First-principles data

When V_O defect in the interface region of Al2O3 on Si(001) (1.0 Å into the amorphous Al2O3 from interface 2, the lower (001) face of Si against Al2O3, at a site bonded to 2 Al + 1 Si, Fermi level at the VBM of Si, against O2 molecules) is calculated with HSE06 (remark: one site in one model; not checked against measurements), the E^f (q = +1) is 5.26 eV. We ran r2SCAN+rVV10//rev-vdW-DF2 on CH2CNCH(ads) on CoSi2(110) with Co/Si termination (remark: the same calculation in rev-vdW-DF2 missed its lab check) and found that its formation energy (gas-phase references: CH4, NH3, H2) is 4.10 eV. We ran RPBE//rev-vdW-DF2 on CH3CNCH3 on the Ni/Si-terminated NiSi(010) surface (b < a < c setting) (remark: the same calculation in rev-vdW-DF2 missed its lab check) and found that its formation energy (gas-phase references: CH4, NH3, H2) is 3.00 eV. When atomic H adsorbed on Co/Si-terminated CoSi(100) precovered with 3.4 CO per nm² (1.17 nm² cell) is calculated with optB88-vdW//rev-vdW-DF2 (remark: the same calculation in rev-vdW-DF2 missed its lab check on clean surfaces), the formation energy with H2(g) as the reference state is -0.20 eV and the shift in adsorption energy vs. the clean surface (positive if weaker) is 0.00 eV.